HSE06 run on Mg2ScCu (#99) (remark: doubtful) finished: mean Fermi velocity = 8.115 10⁵ m/s
HSE06 run on IrPt2Pd (#123), fixed CoPt2Pd cell finished: mean Fermi velocity = 3.962 10⁵ m/s
TM run on ScInAuAl (#47) (remark: doubtful) finished: mean Fermi velocity = 6.861 10⁵ m/s
PBEsol run on Cu2AgZn (#123) (remark: doubtful) finished: mean Fermi velocity = 10.37 10⁵ m/s
HSE06 run on ZrS (#129), ε_biax = +1.6% in the (110) plane, all other strains zero (remark: doubtful) finished: mean Fermi velocity = 5.058 10⁵ m/s
LDA run on MgMoAu2 (#123) finished: mean Fermi velocity = 5.722 10⁵ m/s
r2SCAN+D3(BJ) run on Sr2GaAl (R3m) (remark: doubtful) finished: mean Fermi velocity = 3.074 10⁵ m/s
PBEsol run on LaRu (Pm-3m) (remark: doubtful) finished: mean Fermi velocity = 5.736 10⁵ m/s
rSCAN run on Ni2AuGa (#123) finished: mean Fermi velocity = 2.344 10⁵ m/s
mBEEF run on Ir2InGa (P4/mmm) (remark: doubtful) finished: mean Fermi velocity = 8.259 10⁵ m/s
LAK run on Ru2InSn (P4/mmm) (remark: doubtful) finished: mean Fermi velocity = 6.996 10⁵ m/s
WC run on RuPt3 (#123) (remark: doubtful) finished: mean Fermi velocity = 3.478 10⁵ m/s
rMS-RPBEl run on AuPbAs (#156) (remark: doubtful) finished: mean Fermi velocity = 9.943 10⁵ m/s
PBEsol run on V2MoIr (#225) (remark: doubtful) finished: mean Fermi velocity = 3.040 10⁵ m/s
HSE06 run on TaAu2Cu (P4mm) (remark: doubtful) finished: mean Fermi velocity = 5.458 10⁵ m/s
LDA run on Zn3Cd (#166), fixed Zn3In cell (remark: doubtful) finished: mean Fermi velocity = 11.30 10⁵ m/s
PBEsol run on IrAl3 (#164) (remark: doubtful) finished: mean Fermi velocity = 5.588 10⁵ m/s
PBEsol run on Pd2InAl (#225) (remark: doubtful) finished: mean Fermi velocity = 10.83 10⁵ m/s
r²SCAN run on Ba2SrNa (#216) (remark: doubtful) finished: mean Fermi velocity = 2.499 10⁵ m/s
r²SCAN run on BaCa2Mg (Fm-3m) (remark: doubtful) finished: mean Fermi velocity = 3.545 10⁵ m/s
PBEsol run on ErPtBi (F-43m), +2% biaxial strain in the (001) plane, other dimensions held finished: mean Fermi velocity = 0.712 10⁵ m/s, spin polarisation near the Fermi level = -90.13 %, largest spin moment on one atom = 2.615 μB, mean in-plane stress, positive in tension = 3.672 GPa
LDA run on IrPt3 (#123) (remark: doubtful) finished: mean Fermi velocity = 3.414 10⁵ m/s
HSE06 run on Lu2PtPd (#225) (remark: doubtful) finished: mean Fermi velocity = 9.151 10⁵ m/s
vdW-DF3-opt2 run on Sc2RuNi (#123), at a pressure of 10 GPa (remark: doubtful) finished: mean Fermi velocity = 3.956 10⁵ m/s